ωB97M-V//ωB97X-D3(BJ) gives the gas-phase dissociation SiCl3(acac)⁻ → SiCl2(acac)⁻ (rearranged) + Cl (acac: acetylacetonato) (remark: not checked against measurements) an E_diss at 0 K of 3.35 eV.
ωB97M-V//ωB97X-D3(BJ) predicts that the gas-phase dissociation InMe2(NMe3)⁻ → InMe(NMe3) + CH3⁻ (remark: not checked against measurements) has an E_diss at 0 K of 2.10 eV.
ωB97M-V//ωB97X-D3(BJ) gives Cl⁺ elimination from PtOCl2⁺ in vacuum to yield PtOCl (remark: not checked against measurements; a ground state's spin is unsure; spin-contaminated) an E_diss at 0 K of 5.03 eV.
ωB97M-V//ωB97X-D3(BJ) predicts that the gas-phase dissociation SiH2(NHtBu)2⁺ → SiH(NHtBu)2 + H⁺ (remark: not checked against measurements) has an E_diss at 0 K of 9.51 eV.
ωB97M-V//ωB97X-D3(BJ) gives the gas-phase dissociation GaH2(OEt)⁻ → GaH2⁻ + OEt (remark: not checked against measurements; a structure keeps a stray imaginary mode) an E_diss at 0 K of 2.99 eV.
ωB97M-V//ωB97X-D3(BJ) gives the unimolecular decomposition CrOF⁻ → F⁻ + CrO in vacuum (remark: not checked against measurements) an E_diss at 0 K of 3.85 eV.
ωB97M-V//ωB97X-D3(BJ) gives the gas-phase dissociation GaBr3(py)⁺ → GaBr3⁺ + pyridine (py: pyridine) (remark: not checked against measurements) an E_diss at 0 K of 2.77 eV.
ωB97M-V//ωB97X-D3(BJ) gives O⁺ elimination from LuOCl⁺ in vacuum to yield LuCl (remark: not checked against measurements) an E_diss at 0 K of 10.54 eV.
ωB97M-V//ωB97X-D3(BJ) gives the gas-phase dissociation GaMe2(OH2)⁻ (in loosely held pieces) → GaMe(OH2) + CH3⁻ (remark: not checked against measurements) an E_diss at 0 K of 2.55 eV.
ωB97M-V//ωB97X-D3(BJ) predicts that the gas-phase dissociation PdCp(NH2)⁻ (rearranged) → PdCp + NH2⁻ (remark: not checked against measurements; a structure keeps a stray imaginary mode) has an E_diss at 0 K of 3.05 eV.
ωB97M-V//ωB97X-D3(BJ) predicts that the gas-phase dissociation GeCl2Br⁺ → GeClBr + Cl⁺ (remark: not checked against measurements) has an E_diss at 0 K of 6.58 eV.
ωB97M-V//ωB97X-D3(BJ) predicts that the gas-phase dissociation ScI2(OH)⁺ (rearranged) → ScI(OH) + I⁺ (remark: not checked against measurements; includes a large, rough spin-orbit shift) has an E_diss at 0 K of 5.02 eV.
ωB97M-V//ωB97X-D3(BJ) gives the gas-phase dissociation CF3COMe⁺ → CH3C(O)CF2 + F⁺ (parent molecule: 1,1,1-trifluoroacetone) (remark: not checked against measurements) an E_diss at 0 K of 11.93 eV.
ωB97M-V//ωB97X-D3(BJ) predicts that the gas-phase dissociation ZnEt(NHtBu)⁻ → Zn(NHtBu)⁻ + C2H5 (remark: not checked against measurements; the ion is at best metastable) has an E_diss at 0 K of 1.37 eV.
ωB97M-V//ωB97X-D3(BJ) gives the gas-phase dissociation ZrCl3(dmp)⁻ → ZrCl2(dmp) + Cl⁻ (dmp: 3-dimethylaminopropyl) (remark: not checked against measurements) an E_diss at 0 K of 2.23 eV.
ωB97M-V//ωB97X-D3(BJ) gives the gas-phase reaction SiFCl2⁻ → SiFCl⁻ + Cl (remark: not checked against measurements) an E_diss at 0 K of 4.86 eV.
ωB97M-V//ωB97X-D3(BJ) predicts that the gas-phase reaction Ni(CO)⁺ → Ni + CO⁺ (remark: not checked against measurements; unsure, as CCSD(T) disagrees; the double hybrid and the other functionals disagree) has an E_diss at 0 K of 8.39 eV.
ωB97M-V//ωB97X-D3(BJ) gives O⁺ elimination from TeO2⁺ in vacuum to yield TeO (remark: not checked against measurements) an E_diss at 0 K of 6.65 eV.
ωB97M-V//ωB97X-D3(BJ) gives the gas-phase dissociation TeH(NMe2)⁺ → TeH + NMe2⁺ (remark: not checked against measurements; a ground state's spin is unsure; the ion is taken intact, though it has a lower isomer) an E_diss at 0 K of 2.90 eV.
ωB97M-V//ωB97X-D3(BJ) gives the gas-phase dissociation GeH2(PH3)⁺ → GeH2⁺ (as loosely held pieces) + PH3 (remark: not checked against measurements) an E_diss at 0 K of 1.87 eV.
ωB97M-V//ωB97X-D3(BJ) gives the gas-phase dissociation GaMe(OSiMe3)⁺ → Ga(OSiMe3) + CH3⁺ (remark: not checked against measurements) an E_diss at 0 K of 4.20 eV.
ωB97M-V//ωB97X-D3(BJ) gives the gas-phase dissociation n-C4F9⁻ → C2F5 + C2F4⁻ (parent molecule: nonafluorobutyl radical) (remark: not checked against measurements) an E_diss at 0 K of 3.75 eV.
ωB97M-V//ωB97X-D3(BJ) predicts that the gas-phase dissociation TaFCl2⁺ → TaFCl + Cl⁺ (remark: not checked against measurements; a ground state's spin is unsure) has an E_diss at 0 K of 10.15 eV.
ωB97M-V//ωB97X-D3(BJ) predicts that gas-phase cleavage of ZnF(NH2)⁺ into ZnF and NH2 with charge retention on NH2 (remark: not checked against measurements) has an E_diss at 0 K of 5.02 eV.